| Compound | Space group | Case | Theory | Remark | Formation energy [eV] |
|---|---|---|---|---|---|
| B4P3As | P3m1 | neutral P-on-B antisite (site 1 of 4), 32-atom cell, from the pure elements | PET-OMat-S (machine-learned potential) | - | 2.59 |
| RbTaSBr4 | C2 | neutral Br vacancy (3-fold site), 28-atom cell, from the pure elements | r2SCAN+D3(BJ) | - | 2.98 |
| BaPtZn4 | Pmma | neutral Zn vacancy (site 2 of 3), 24-atom cell, from the pure elements | optPBE-vdW | doubtful: it includes the strain energy of another functional's geometry | 0.56 |
| barium magnesium platinum silicide BaMg₂PtSi | I4mm | neutral vacancy on the Pt sublattice, pure-element reservoirs, 25-atom supercell | mBEEF | doubtful: it includes the strain energy of another functional's geometry | 2.25 |